## Ag2Al2HgSe5 (C2)
r²SCAN results
effective electron mass mn* in the direction of lowest mass: 0.14 m_e
m*e along the heaviest axis: 0.17 m_e
electron effective mass for density of states calculations: 0.15 m_e
energy of the next band above the CBM at the same k-point, relative to the CBM: 2.67 eV
minimum interband spacing to the next-higher band over near-edge electron states: 2.51 eV
smallest principal effective mass of holes: 1.08 m_e

## half-Heusler AuSnY
r²SCAN results
effective electron mass mn* in the direction of lowest mass: 0.39 m_e
m*e along the heaviest axis: 0.39 m_e
electron effective mass for density of states calculations: 1.39 m_e
energy of the next band above the CBM at the same k-point, relative to the CBM: 2.12 eV
minimum interband spacing to the next-higher band over near-edge electron states: 2.06 eV
smallest principal effective mass of holes: 0.35 m_e

## SSeSi (I212121)
a calculation of effective masses (r2SCAN on HSE06's structure, without spin-orbit coupling) results
effective electron mass mn* in the direction of lowest mass: 0.43 m_e
m*e along the heaviest axis: 0.78 m_e
electron effective mass for density of states calculations: 0.84 m_e
energy of the next band above the CBM at the same k-point, relative to the CBM: 0.70 eV
minimum interband spacing to the next-higher band over near-edge electron states: 0.38 eV
direction-averaged hole mass: 1.36 m_e

## YZrTaO6 (Cc)
r²SCAN results
effective electron mass mn* in the direction of lowest mass: 1.09 m_e
m*e along the heaviest axis: 2.57 m_e
electron effective mass for density of states calculations: 1.79 m_e
energy of the next band above the CBM at the same k-point, relative to the CBM: 0.36 eV
minimum interband spacing to the next-higher band over near-edge electron states: 0.25 eV
splitting between the spin-up and spin-down conduction band minima: 0.00 eV

## O6PaRa2Y (Fm-3m)
r²SCAN results
remark: or more
effective electron mass mn* in the direction of lowest mass: 50 m_e
m*e along the heaviest axis: 50 m_e

## MgAl2Te2S2 (P-3m1)
r²SCAN results
effective electron mass mn* in the direction of lowest mass: 0.26 m_e
m*e along the heaviest axis: 1.31 m_e
electron effective mass for density of states calculations: 1.68 m_e
energy of the next band above the CBM at the same k-point, relative to the CBM: 0.32 eV
minimum interband spacing to the next-higher band over near-edge electron states: 0.07 eV
smallest principal effective mass of holes: 0.97 m_e

## PdZr2Se4 (Pm)
r²SCAN results
effective electron mass mn* in the direction of lowest mass: 0.31 m_e
m*e along the heaviest axis: 1.13 m_e
electron effective mass for density of states calculations: 0.52 m_e
energy of the next band above the CBM at the same k-point, relative to the CBM: 0.31 eV
minimum interband spacing to the next-higher band over near-edge electron states: 0.24 eV
smallest principal effective mass of holes: 0.31 m_e

## Na2BiSbS4 (Ccc2)
r²SCAN results
effective electron mass mn* in the direction of lowest mass: 0.34 m_e
m*e along the heaviest axis: 2.80 m_e
electron effective mass for density of states calculations: 0.82 m_e
energy of the next band above the CBM at the same k-point, relative to the CBM: 0.29 eV
minimum interband spacing to the next-higher band over near-edge electron states: 0.11 eV
smallest principal effective mass of holes: 0.36 m_e

## AlReSi (Fmm2)
r²SCAN results
effective electron mass mn* in the direction of lowest mass: 0.29 m_e
m*e along the heaviest axis: 0.85 m_e
electron effective mass for density of states calculations: 1.49 m_e
energy of the next band above the CBM at the same k-point, relative to the CBM: 0.53 eV
minimum interband spacing to the next-higher band over near-edge electron states: 0.02 eV
smallest principal effective mass of holes: 0.20 m_e

## CdMg5O12Te2 (P1)
a calculation of effective masses (r2SCAN on PBE0's structure, without spin-orbit coupling) results
effective electron mass mn* in the direction of lowest mass: 0.37 m_e
m*e along the heaviest axis: 0.41 m_e
electron effective mass for density of states calculations: 0.39 m_e
energy of the next band above the CBM at the same k-point, relative to the CBM: 1.99 eV
minimum interband spacing to the next-higher band over near-edge electron states: 1.88 eV
splitting between the spin-up and spin-down conduction band minima: 0.00 eV

## AuK3O4S (P-43m)
r2SCAN+rVV10 results
effective electron mass mn* in the direction of lowest mass: 0.80 m_e
m*e along the heaviest axis: 0.80 m_e
electron effective mass for density of states calculations: 2.18 m_e
energy of the next band above the CBM at the same k-point, relative to the CBM: 0.00 eV
minimum interband spacing to the next-higher band over near-edge electron states: 0.00 eV
splitting between the spin-up and spin-down conduction band minima: 0.00 eV

## NaYGeS4 (P21)
r²SCAN results
effective electron mass mn* in the direction of lowest mass: 0.70 m_e
m*e along the heaviest axis: 7.86 m_e
electron effective mass for density of states calculations: 2.12 m_e
energy of the next band above the CBM at the same k-point, relative to the CBM: 0.63 eV
minimum interband spacing to the next-higher band over near-edge electron states: 0.21 eV
splitting between the spin-up and spin-down conduction band minima: 0.00 eV

## AuKS (Cmcm)
a calculation of effective masses (r2SCAN on HSE06's structure, without spin-orbit coupling) results
effective electron mass mn* in the direction of lowest mass: 0.44 m_e
m*e along the heaviest axis: 1.62 m_e
electron effective mass for density of states calculations: 1.45 m_e
energy of the next band above the CBM at the same k-point, relative to the CBM: 0.53 eV
minimum interband spacing to the next-higher band over near-edge electron states: 0.08 eV
direction-averaged hole mass: 1.14 m_e

## AsInO4 (Cmcm)
GGA-PBE results
effective electron mass mn* in the direction of lowest mass: 0.26 m_e
m*e along the heaviest axis: 0.34 m_e
electron effective mass for density of states calculations: 0.29 m_e
energy of the next band above the CBM at the same k-point, relative to the CBM: 3.09 eV
minimum interband spacing to the next-higher band over near-edge electron states: 2.89 eV
smallest principal effective mass of holes: 1.06 m_e

## Br4ClInSn2 (I4/mcm)
r²SCAN results
effective electron mass mn* in the direction of lowest mass: 0.56 m_e
m*e along the heaviest axis: 3.57 m_e
electron effective mass for density of states calculations: 2.62 m_e
energy of the next band above the CBM at the same k-point, relative to the CBM: 0.50 eV
minimum interband spacing to the next-higher band over near-edge electron states: 0.00 eV
smallest principal effective mass of holes: 1.05 m_e

## Br6HgPb2 (P-1)
r²SCAN results
effective electron mass mn* in the direction of lowest mass: 0.72 m_e
m*e along the heaviest axis: 3.26 m_e
electron effective mass for density of states calculations: 1.66 m_e
energy of the next band above the CBM at the same k-point, relative to the CBM: 1.12 eV
minimum interband spacing to the next-higher band over near-edge electron states: 0.96 eV
smallest principal effective mass of holes: 1.60 m_e

## FeP4 (C2/c)
GGA-PBE results
effective electron mass mn* in the direction of lowest mass: 0.67 m_e
m*e along the heaviest axis: 1.16 m_e
electron effective mass for density of states calculations: 1.51 m_e
energy of the next band above the CBM at the same k-point, relative to the CBM: 0.26 eV
minimum interband spacing to the next-higher band over near-edge electron states: 0.02 eV
smallest principal effective mass of holes: 0.23 m_e

## Ba2OTe (P4/nmm)
r2SCAN+rVV10 results
effective electron mass mn* in the direction of lowest mass: 0.30 m_e
m*e along the heaviest axis: 1.00 m_e
electron effective mass for density of states calculations: 0.44 m_e
energy of the next band above the CBM at the same k-point, relative to the CBM: 0.82 eV
minimum interband spacing to the next-higher band over near-edge electron states: 0.67 eV
splitting between the spin-up and spin-down conduction band minima: 0.00 eV

## As2Ba2CuLi (Pmma)
r²SCAN results
effective electron mass mn* in the direction of lowest mass: 0.32 m_e
m*e along the heaviest axis: 0.71 m_e
electron effective mass for density of states calculations: 0.59 m_e
energy of the next band above the CBM at the same k-point, relative to the CBM: 0.06 eV
minimum interband spacing to the next-higher band over near-edge electron states: 0.04 eV
smallest principal effective mass of holes: 0.24 m_e

## Ca2TiO4 (Pmc21)
r²SCAN results
effective electron mass mn* in the direction of lowest mass: 0.54 m_e
electron effective mass for density of states calculations: 2.10 m_e
energy of the next band above the CBM at the same k-point, relative to the CBM: 0.02 eV
minimum interband spacing to the next-higher band over near-edge electron states: 0.00 eV
splitting between the spin-up and spin-down conduction band minima: 0.00 eV
smallest principal effective mass of holes: 5.76 m_e

## CsTe2Y (P3m1)
r2SCAN+rVV10 results
effective electron mass mn* in the direction of lowest mass: 0.44 m_e
m*e along the heaviest axis: 1.26 m_e
electron effective mass for density of states calculations: 1.46 m_e
energy of the next band above the CBM at the same k-point, relative to the CBM: 0.34 eV
minimum interband spacing to the next-higher band over near-edge electron states: 0.14 eV
smallest principal effective mass of holes: 0.44 m_e

## YZnSnH (P3m1)
r²SCAN results
effective electron mass mn* in the direction of lowest mass: 0.12 m_e
m*e along the heaviest axis: 0.59 m_e
electron effective mass for density of states calculations: 0.55 m_e
energy of the next band above the CBM at the same k-point, relative to the CBM: 1.51 eV
minimum interband spacing to the next-higher band over near-edge electron states: 1.12 eV
smallest principal effective mass of holes: 0.11 m_e

## 3R-Cl2Zr
r2SCAN+rVV10 results
effective electron mass mn* in the direction of lowest mass: 0.827 m_e
m*e along the heaviest axis: 0.93 m_e
electron effective mass for density of states calculations: 2.743 m_e
energy of the next band above the CBM at the same k-point, relative to the CBM: 1.05 eV
smallest principal effective mass of holes: 0.468 m_e
valence-band DOS effective mass: 3.316 m_e

## P2Rb3Y (Ibam)
r²SCAN results
effective electron mass mn* in the direction of lowest mass: 0.41 m_e
m*e along the heaviest axis: 0.46 m_e
electron effective mass for density of states calculations: 0.41 m_e
energy of the next band above the CBM at the same k-point, relative to the CBM: 0.83 eV
minimum interband spacing to the next-higher band over near-edge electron states: 0.73 eV
smallest principal effective mass of holes: 0.58 m_e

## Ge3SeTe2 (P3m1)
r²SCAN results
effective electron mass mn* in the direction of lowest mass: 0.12 m_e
m*e along the heaviest axis: 0.34 m_e
electron effective mass for density of states calculations: 0.89 m_e
energy of the next band above the CBM at the same k-point, relative to the CBM: 0.37 eV
minimum interband spacing to the next-higher band over near-edge electron states: 0.30 eV
smallest principal effective mass of holes: 0.28 m_e

## BaNaSb (P63/mmc)
r2SCAN+rVV10 results
effective electron mass mn* in the direction of lowest mass: 0.291 m_e
m*e along the heaviest axis: 0.512 m_e
electron effective mass for density of states calculations: 0.888 m_e
energy of the next band above the CBM at the same k-point, relative to the CBM: 1.54 eV
smallest principal effective mass of holes: 0.131 m_e
hole effective mass in the heaviest direction: 0.465 m_e